Simulation summary

At the PBEsol level, Nb substituting for Ca in CaGa4O7 (C2/c) (1 in 4) (remark: doubtful: the moment doesn't fit the electron count, so bands are partly filled on this k-mesh) shows a total magnetization of the cell of 1.978 μ_B and a highest spin moment of any atom of 1.075 μ_B.
At the TM level, V substituting for Si (site 4 of 4) in SiO2 (C2) (5% V) shows a total magnetization of the cell of 1 μ_B and a highest spin moment of any atom of 0.907 μ_B.
According to r2SCAN, Fe substituting for Mg in MgLa2GeO6 (R-3) (1 in 4) has a total magnetization of the cell of 4 μ_B and a highest spin moment of any atom of 3.514 μ_B.
At the r2SCAN+rVV10 level, Zn at the Pt position (7-fold site) in Sn5Pt5Nb4 (No. 1) (1-in-10 replacement) shows a total magnetization of the cell of 2 μ_B and a highest spin moment of any atom of 0.566 μ_B.
At the r2SCAN+rVV10 level, Sb substituting for Te in KNaCu2Te2 (P-3m1) (1 in 8) (remark: doubtful) shows a total magnetization of the cell of 0.413 μ_B and a highest spin moment of any atom of 0.031 μ_B.
According to PBEsol, the neutral Na vacancy in a sheet of HfNa2I6 (simulation box of 36 atoms) has a total magnetization of the cell of 1 μ_B and a highest spin moment of any atom of 0.075 μ_B.
At the LDA level, Au substituting for Ge in α-PbO2-type GeO2 (Pbcn) (1 in 16) shows a total magnetization of the cell of 1 μ_B and a highest spin moment of any atom of 0.396 μ_B.
At the LDA level, Sn substituting for In (site 4 of 8) in In4TeSe2S (Pm) (1 in 16) (remark: doubtful) shows a total magnetization of the cell of 0.409 μ_B and a highest spin moment of any atom of 0.072 μ_B.
According to LAK, the neutral O vacancy (4-fold site) in FeInBi2O6 (No. 146) (simulation box of 30 atoms) has a total magnetization of the cell of 15 μ_B and a highest spin moment of any atom of 4.124 μ_B.
At the SCAN+rVV10 level, C substituting for Ga in hexagonal YGaO3 (P63cm) (1 in 6) (remark: doubtful) shows a total magnetization of the cell of 0.465 μ_B and a highest spin moment of any atom of 0.073 μ_B.
According to BLYP+U, Na substituting for Ca (site 1 of 2) in CaMoO4 (C2/m) (1 in 4) has a total magnetization of the cell of 1 μ_B and a highest spin moment of any atom of 0.228 μ_B.
At the r2SCAN+D3(BJ)-ATM level, a neutral Zn-on-In antisite (site 1 of 2) in ZnIn2SnO6 (R3) (40-atom cell) shows a total magnetization of the cell of 1 μ_B and a highest spin moment of any atom of 0.110 μ_B.
According to LDA, In at the Nb position (3-fold site) in Nb4Ba5O15 (No. 164) (1-in-4 replacement) has a total magnetization of the cell of 2 μ_B and a highest spin moment of any atom of 0.384 μ_B.
At the r2SCAN level, Zr at the Gd position in Ti2Gd2O7 pyrochlore (1-in-8 replacement) shows a total magnetization of the cell of 50 μ_B and a highest spin moment of any atom of 6.913 μ_B.
According to LDA, a neutral Ti antisite on the Ru site in Al2RuTi (No. 216) (simulation box of 32 atoms) (remark: doubtful: the moment doesn't fit the electron count, so bands are partly filled on this k-mesh) has a total magnetization of the cell of 3.012 μ_B and a highest spin moment of any atom of 0.918 μ_B.
At the PBEsol level, Sb at the Sn position in SnCs2Cl3Br (No. 107) (1-in-5 replacement) (remark: doubtful) shows a total magnetization of the cell of 0.105 μ_B and a highest spin moment of any atom of 0.028 μ_B.
At the PBEsol+D3 level, N at the O position (site 4 of 6) in ordered Al2Ge0.5Si0.5O5 (No. 38) (1-in-30 replacement) shows a total magnetization of the cell of 1 μ_B and a highest spin moment of any atom of 0.720 μ_B.
At the HSE06+SOC level, Mo at the Se position (site 2 of 2) in gamma-GaSe (No. 160) (1-in-14 replacement) shows a total magnetization of the cell of 1.999 μ_B, a highest spin moment of any atom of 1.862 μ_B and a largest single-atom μ_orb (magnitude) of 0.724 μ_B.
According to PBEsol, P substituting for S in Rb2Cu2TiS4 (P42/mcm) (6.25% P) has a total magnetization of the cell of 1.002 μ_B and a highest spin moment of any atom of 0.176 μ_B.
At the BEEF-vdW level, C at the Ni position in Ni2SiO4 spinel (1-in-16 replacement) shows a total magnetization of the cell of 30 μ_B and a highest spin moment of any atom of 1.598 μ_B.
According to PBEsol, the neutral O vacancy (site 3 of 4) in CuRb4Si2O7 (No. 2) (simulation box of 28 atoms) has a total magnetization of the cell of 2 μ_B and a highest spin moment of any atom of 0.549 μ_B.
At the r2SCAN level, a neutral Li vacancy in LiCNS (Pnma) (32-atom cell) (remark: doubtful: the moment doesn't fit the electron count, so bands are partly filled on this k-mesh) shows a total magnetization of the cell of 0.513 μ_B and a highest spin moment of any atom of 0.079 μ_B.
According to r2SCAN+rVV10, a neutral Nb vacancy (site 1 of 2) in K3TaNb2O9 (Pm) (30-atom cell) (remark: doubtful: the moment doesn't fit the electron count, so bands are partly filled on this k-mesh) has a total magnetization of the cell of 4.875 μ_B and a highest spin moment of any atom of 1.001 μ_B.
According to LDA, a neutral O vacancy (next to 2 Ni and 2 Ti) in NiTi2O5 (Cmcm) (48-atom cell) has a total magnetization of the cell of 10 μ_B and a highest spin moment of any atom of 1.445 μ_B.
At the WC level, Mn at the Zn position in LiNbO3-type ZnGeO3 (No. 161) (1-in-8 replacement) shows a total magnetization of the cell of 4.999 μ_B and a highest spin moment of any atom of 4.495 μ_B.
At the PBEsol level, Br at the S position (site 2 of 2) in GdPS (No. 62) (1-in-16 replacement) (remark: doubtful) shows a total magnetization of the cell of 112.1 μ_B and a highest spin moment of any atom of 6.949 μ_B.
According to r2SCAN, Rh at the Ti position in β-TiBa2O4 (1-in-4 replacement) has a total magnetization of the cell of 1 μ_B and a highest spin moment of any atom of 0.556 μ_B.
At the r2SCAN+rVV10 level, P at the S position (site 3 of 4) in Zn3Cd4S4Se3 (No. 160) (1-in-12 replacement) (remark: doubtful: the moment doesn't fit the electron count, so bands are partly filled on this k-mesh) shows a total magnetization of the cell of 0.686 μ_B and a highest spin moment of any atom of 0.193 μ_B.
At the HSE06 level, Na at the Mo position in MoVO5 (No. 85) (1-in-4 replacement) shows a total magnetization of the cell of 1 μ_B and a highest spin moment of any atom of 0.148 μ_B.
At the PBEsol level, the neutral P vacancy (site 1 of 2) in In3PAsSb (No. 115) (simulation box of 24 atoms) (remark: doubtful) shows a total magnetization of the cell of 0.415 μ_B and a highest spin moment of any atom of 0.029 μ_B.
At the r2SCAN level, Au substituting for Sc in YScO3 (Pnma) (1 in 8) shows a total magnetization of the cell of 2 μ_B and a highest spin moment of any atom of 0.904 μ_B.
At the r2SCAN level, a neutral Se vacancy (5-fold site) in Ca6ZrSe8 (Fm-3m) (30-atom cell) (remark: doubtful) shows a total magnetization of the cell of 1.965 μ_B.